Computed values

We ran DFT (r2SCAN) on an O atom (bonded to 1 Ga and 2 Zn; 3.81 Å from the defect) at an O vacancy (charge +2; the missing O was bonded to 1 In, 2 Ga and 1 Zn; nearest metals Ga at 2.1 Å, Ga at 2.2 Å, In at 2.5 Å, Zn at 2.8 Å and Ga at 3.7 Å) in a-InGaZnO4 at a low density of 5.53 g/cm³ (remark: such values missed their lab check; a learned potential made the glass; the sign means little, as η is near 1) and found that its quadrupole coupling C_Q of ¹⁷O is 4.16 MHz and its field-gradient asymmetry η is 0.94.
When an O atom (bonded to 3 In and 1 Zn; 3.66 Å from the defect) at interstitial H (charge -1; as a hydroxyl; nearest metals In at 2.3 Å, In at 2.7 Å, Zn at 2.8 Å, In at 2.8 Å and Zn at 3.0 Å) in amorphous In-Zn-O with In:Zn = 1:1 is calculated with HSE06 on r2SCAN geometries (remark: such values missed their lab check; a learned potential made the glass; it may ionize in a larger cell; metals trap two of the electrons, and in HSE06 such forms are almost never as stable as charge +1; includes a lasting rearrangement of the glass), the quadrupole coupling C_Q of ¹⁷O is 2.54 MHz.
We ran DFT (r2SCAN) on an O atom (bonded to 4 In; 3.80 Å from the defect) (the lower in coupling of 2 such) at interstitial H (charge -1; as a hydroxyl; nearest metals In at 2.9 Å, In at 2.9 Å, In at 2.9 Å, In at 3.0 Å and In at 3.0 Å) in amorphous In2O3 (remark: such values missed their lab check; a learned potential made the glass; it may ionize in a larger cell; metals trap two of the electrons, and in HSE06 such forms are almost never as stable as charge +1; includes a lasting rearrangement of the glass) and found that its quadrupole coupling C_Q of ¹⁷O is -2.22 MHz and its field-gradient asymmetry η is 0.84.
When an O atom (bonded to 2 In and 2 Zn; to 1 In and 3 Zn without the defect; 3.72 Å from the defect) at an O vacancy holding one H (charge +1; as H on metal; the missing O was bonded to 1 In, 1 Ga and 1 Zn; nearest metals Zn at 1.7 Å, In at 2.1 Å, Ga at 2.5 Å, Ga at 3.0 Å and Zn at 3.6 Å) in amorphous In-Ga-Zn oxide (In:Ga:Zn = 2:1:1) is calculated with LAK on r2SCAN geometries (remark: such values missed their lab check; a learned potential made the glass; includes a lasting rearrangement of the glass), the quadrupole coupling C_Q of ¹⁷O is 1.34 MHz.